* V2TaHfC4 (C2/m), +3% [100] uniaxial strain: DFT-r2SCAN maximum first-shell bond length around hafnium 2.267 Å, mean strain normal to the load axis -0.626 %
* Zn4Cd3HgTe8 (R3m): DFT-HSE06 lattice constant a 8.970 Å, lattice parameter c 22.10 Å, volumetric mass density 5.888 g/cm³, mean nearest-neighbour (NN) spacing 2.707 Å, shortest center-to-vertex distance in the Zn coordination polyhedron 2.655 Å, maximum first-shell bond length around zinc 2.717 Å
* C6H22Br4N2Sn (P-1), under 4 GPa pressure: EV93 direction-averaged hole mass mh (harmonic mean) 2.423 m0
* Mn3Pt (Pm-3n): DFT-r2SCAN (remark: not the ground state) N(E) within ~0.2 eV of EF 0.688 states/eV per atom, near-EF spin polarization -51.12 %, shear modulus (VRH average) 50.18 GPa, aggregate Young's modulus Y (VRH) 132.6 GPa, elastic constant C11 228.0 GPa, elastic constant C12 71.31 GPa